{"formula": "amorphous InGaZnO4 (a-InGaZnO4)", "case": "O atom (neighbours Ga at 1.90 Å (which has 5 O), Ga at 1.94 Å (5 O), Ga at 2.07 Å (5 O), In at 2.17 Å (5 O); 2.34 Å from the defect) at an O vacancy with one H 2.9 Å away (charge 0; as H on metal; the missing O was bonded to 3 In and 1 Ga; the metals nearest to the vacant site are In at 1.8 Å, In at 2.2 Å, Ga at 2.2 Å, In at 3.4 Å and In at 3.6 Å)", "xc": "r²SCAN", "remark": "not checked against measurements; a learned potential made the glass; it may ionize in a larger cell; this form is never the stable one in HSE06", "A_iso(¹⁷O) [MHz]": -65.3, "principal value of A(¹⁷O) with the smallest magnitude [MHz]": -56.4, "¹⁷O hyperfine principal value (intermediate in magnitude) [MHz]": -56.5, "principal ¹⁷O HFCC (largest in magnitude) [MHz]": -82.9}
{"formula": "a-InGaZnO (In:Ga:Zn = 1:1:2)", "case": "O atom (neighbours Zn at 2.04 Å (which has 5 O), Zn at 2.06 Å (4 O), In at 2.08 Å (4 O), In at 2.33 Å (6 O); 2.31 Å from the defect) at an O vacancy with one H 4.3 Å away (charge 0; as H on metal; the missing O was bonded to 2 In and 2 Zn; the metals nearest to the vacant site are Zn at 1.9 Å, In at 2.1 Å, Zn at 2.2 Å, Zn at 2.6 Å and Zn at 3.2 Å)", "xc": "LAK on r2SCAN geometries", "remark": "not checked against measurements; a learned potential made the glass; it may ionize in a larger cell; this form is never the stable one in HSE06", "A_iso(¹⁷O) [MHz]": -43.0, "principal value of A(¹⁷O) with the smallest magnitude [MHz]": -33.2, "¹⁷O hyperfine principal value (intermediate in magnitude) [MHz]": -33.3, "principal ¹⁷O HFCC (largest in magnitude) [MHz]": -62.4}
{"formula": "amorphous Ga-Zn oxide (Ga:Zn = 2:1)", "case": "O atom (neighbours Ga at 1.86 Å (which has 4 O), Ga at 1.89 Å (5 O), Ga at 1.99 Å (4 O); 2.48 Å from the defect) at an O vacancy (charge +1; the missing O was bonded to 2 Ga and 1 Zn; nearest metals Ga at 1.6 Å, Zn at 1.8 Å, Ga at 3.1 Å, Zn at 3.3 Å and Ga at 3.5 Å)", "xc": "LAK on r2SCAN geometries", "remark": "not checked against measurements; a learned potential made the glass; this form is never the stable one in HSE06", "A_iso(¹⁷O) [MHz]": -131, "principal value of A(¹⁷O) with the smallest magnitude [MHz]": -116, "¹⁷O hyperfine principal value (intermediate in magnitude) [MHz]": -116, "principal ¹⁷O HFCC (largest in magnitude) [MHz]": -161}
{"formula": "a-InGaZnO (In:Ga:Zn = 4:1:1)", "case": "O atom (neighbours Ga at 1.91 Å (which has 5 O), Ga at 2.05 Å (4 O), In at 2.10 Å (5 O), In at 2.24 Å (6 O); 2.73 Å from the defect) at an O vacancy with one H 2.0 Å away (charge 0; as H on metal; the missing O was bonded to 3 In and 1 Zn; the metals nearest to the vacant site are In at 1.9 Å, Ga at 1.9 Å, In at 2.5 Å, In at 3.0 Å and Zn at 3.0 Å)", "xc": "HSE06 on r2SCAN geometries", "remark": "not checked against measurements; a learned potential made the glass; the structure isn't a minimum in HSE06; it may ionize in a larger cell; this form is never the stable one in HSE06", "A_iso(¹⁷O) [MHz]": -29.8, "principal value of A(¹⁷O) with the smallest magnitude [MHz]": -22.7, "¹⁷O hyperfine principal value (intermediate in magnitude) [MHz]": -22.8, "principal ¹⁷O HFCC (largest in magnitude) [MHz]": -44.0}
{"formula": "amorphous indium gallium oxide with an atomic In:Ga ratio of 1:5", "case": "O atom (neighbours Ga at 1.84 Å (which has 4 O), Ga at 1.88 Å (5 O), In at 2.09 Å (4 O); 2.92 Å from the defect) at an O vacancy with one H 3.9 Å away (charge 0; as H on metal; the missing O was bonded to 1 In and 2 Ga; the metals nearest to the vacant site are Ga at 1.8 Å, In at 1.8 Å, Ga at 2.3 Å, In at 3.3 Å and Ga at 3.5 Å)", "xc": "HSE06 on r2SCAN geometries", "remark": "not checked against measurements; a learned potential made the glass; this form is never the stable one in HSE06", "A_iso(¹⁷O) [MHz]": -53.0, "principal value of A(¹⁷O) with the smallest magnitude [MHz]": -41.3, "¹⁷O hyperfine principal value (intermediate in magnitude) [MHz]": -41.5, "principal ¹⁷O HFCC (largest in magnitude) [MHz]": -76.1}
{"formula": "amorphous gallium zinc oxide with an atomic Ga:Zn ratio of 1:5", "case": "O atom (neighbours Ga at 1.85 Å (which has 3 O), Zn at 1.97 Å (4 O), Zn at 2.02 Å (4 O), Zn at 2.26 Å (5 O); 2.92 Å from the defect) at an O vacancy with one H 3.4 Å away (charge 0; as H on metal; the missing O was bonded to 1 Ga and 3 Zn; the metals nearest to the vacant site are Ga at 1.6 Å, Zn at 1.9 Å, Zn at 2.4 Å, Zn at 2.5 Å and Zn at 3.3 Å)", "xc": "LAK on r2SCAN geometries", "remark": "not checked against measurements; a learned potential made the glass; the structure isn't a minimum in HSE06; this form is never the stable one in HSE06", "A_iso(¹⁷O) [MHz]": -30.7, "principal value of A(¹⁷O) with the smallest magnitude [MHz]": -16.2, "¹⁷O hyperfine principal value (intermediate in magnitude) [MHz]": -16.7, "principal ¹⁷O HFCC (largest in magnitude) [MHz]": -59.3}
{"formula": "a-InGaZnO (In:Ga:Zn = 2:3:1)", "case": "O atom (neighbours Zn at 1.98 Å (which has 4 O), Ga at 2.04 Å (5 O), In at 2.12 Å (5 O), In at 2.25 Å (6 O); 5.03 Å from the defect) at an O vacancy holding one H (charge 0; as H on metal; the missing O was bonded to 1 In and 2 Ga; nearest metals Ga at 1.7 Å, In at 2.2 Å, Ga at 2.4 Å, Ga at 3.4 Å and Ga at 3.8 Å)", "xc": "r²SCAN", "remark": "not checked against measurements; a learned potential made the glass; this form is never the stable one in HSE06", "A_iso(¹⁷O) [MHz]": -73.0, "principal value of A(¹⁷O) with the smallest magnitude [MHz]": -59.0, "¹⁷O hyperfine principal value (intermediate in magnitude) [MHz]": -59.0, "principal ¹⁷O HFCC (largest in magnitude) [MHz]": -101}